{"formula": "Sr₂PH", "sg": "P4/mmm", "xc": "PBE", "energy of formation [eV/atom]": -0.82}
{"formula": "Mg₂GeCuO₄", "sg": "R3m", "xc": "PBE", "energy of formation [eV/atom]": -1.54}
{"formula": "ZrSi₃CGe₃", "sg": "Pmm2", "xc": "r²SCAN", "remark": "doubtful: it includes the strain energy of another functional's geometry", "energy of formation [eV/atom]": 0.05}
{"formula": "Ni₅CuBi₂", "sg": "Amm2", "xc": "revPBE", "energy of formation [eV/atom]": 0.23}